First-principles data

## Sr7CuBi2 (Cmc21)
r²SCAN+rVV10 results
magnetization M: 0.1 μB/atom

## Y2ZnSe4 (Fd-3m)
G0W0 with spin-orbit coupling results
calculated Eg: 1.5 eV

## Nd2Zn2SbAsO2 (P2/m)
DFT-HSE06 results
remark: 4f levels left out
calculated minimum direct energy gap: 1.17 eV

## half-Heusler MgCuBi (F-43m)
DFT-r2SCAN results
remark: with spin-orbit coupling
formation energy ΔEcp relative to the most competing phases: 43 meV per atom

## MnP-type molybdenum monoarsenide (Pnma)
r²SCAN+rVV10 results
mass per unit volume: 8.80 g/cm³
formation energy ΔEcp relative to the most competing phases: 36 meV per atom
cohesive energy per atom: 4.82 eV/atom
DOS(EF): 0.50 per eV per atom

## Mg15PtTi16O48 (P1)
DFT-r2SCAN results
magnetization M: 0.0 μB/atom

## BaPtSe2 (Cmcm)
r²SCAN+rVV10 results
mean atomic volume: 28 Å³/atom

## Zr35TaReAl17C18 (P3m1)
DFT-r2SCAN results
remark: the magnetic order is undecided
magnetization M: 0.0 μB/atom

## NiZnSb (F-43m), (110) surface, no spin
DFT-r2SCAN results
electron work function: 4.7 eV

## indium(III) nitride (R3m)
the study of doping limits (r²SCAN+rVV10, against HSE06's band edges) results
p-type pinning energy relative to the VBM: 0.02 eV

## CsLa2SbTe2 (P-3m1)
r²SCAN+rVV10 results
formation enthalpy: -1.7 eV/atom

## CsSc3Te4 (0001) surface (P-3m1)
r²SCAN+rVV10 results
surface formation energy: 0.4 J/m2

## wurtz-stannite Ag2CdGeS4
r²SCANh results
calculated minimum direct energy gap: 1.74 eV
calculated band gap including spin-orbit coupling: 1.73 eV
mass per unit volume: 4.78 g/cm³
formation energy ΔEcp relative to the most competing phases: -11 meV per atom
experimental value: density = 4.8334 g/cm³ (orthorhombic, Pmn2_1, X-ray density); Ag2CdGeS4 (orthorhombic): band gap = 2.32 eV; Ag2CdGeS4 (orthorhombic, Pna2_1, Pna21): band gap = 2.32 eV

## Pd2PtAs (I-4)
DFT-HSE06 results
mass per unit volume: 13.12 g/cm³
formation energy ΔEcp relative to the most competing phases: 21 meV per atom

## VRu3Ir2 (P-62m), (11-21) surface
DFT-r2SCAN results
surface formation energy: 3.0 J/m2

## MoO3 (P31c)
r²SCAN+U results
magnetization M: 0.0 μB/atom

## NaBaH3 (Pnma)
DFT-HSE06 results
calculated minimum direct energy gap: 3.55 eV

## Rb3LaIrO6 (C2)
DFT-HSE06 results
calculated minimum direct energy gap: 2.27 eV

## CaFe3O(PO4)3 (102) surface (P21/m)
r²SCAN+U results
surface formation energy: 0.9 J/m2

## Ba3Zr2S7 (Cmcm)
r²SCAN+rVV10 results
formation enthalpy: -2.2 eV/atom

## Nb2SiSb2 (P4/mbm)
a learned potential, on a structure that the potential relaxed and DFT didn't results
V_MLIP (MLIP-relaxed geometry, not DFT-relaxed): 19.73 Å³/atom
ΔEf with both energy and relaxation from an ML potential instead of DFT: -0.047 eV/atom
machine-learned force field energy above the hull of competing phases (MLFF-optimised geometry, not optimised by DFT): 450 meV per atom

## BeThO3 (Pm-3m)
DFT-r2SCAN results
G-modulus: 153 GPa
tensile modulus: 381 GPa

## SrLa2AlThN3 (I4mm)
DFT-r2SCAN results
magnetization M: 0.0 μB/atom

## CsIr(SO4)2 (C2/m)
DFT-HSE06 results
mean atomic volume: 15 Å³/atom

## pyrochlore yttrium hafnate
DFT-r2SCAN results
EST (hole): 0.60 eV
single-particle level of the hole polaron measured from the VBM: 1.89 eV

## LaAuO (P4/nmm), (103) surface
DFT-r2SCAN results
surface formation energy: 0.7 J/m2

## TiTaNbC3 (Imm2)
DFT (LDA) results
mass per unit volume: 9.48 g/cm³
formation energy ΔEcp relative to the most competing phases: 1 meV per atom
DOS(EF): 0.31 per eV per atom

## ZrSi3S8 (P21/c)
r²SCAN+rVV10 results
formation enthalpy: -1.0 eV/atom

## Cs6TlPb5Br18 (100) surface (P-1)
r²SCAN+rVV10 results
surface formation energy: 0.2 J/m2

## Zn3BeTe4 (P63mc), interstitial H atom (H_i)
the study of a defect (r²SCAN+rVV10, against HSE06's band edges) results
defect formation energy at mid-gap under the most favorable growth conditions: 1.63 eV

## melilite-type Ca2ZnGe2O7
DFT-r2SCAN results
calculated Eg: 3.7 eV

## NbNiP (Pnma), neutral vacancy on the Ni sublattice (VNi), Ni-rich regime
DFT-r2SCAN results
E_f: 0.8 eV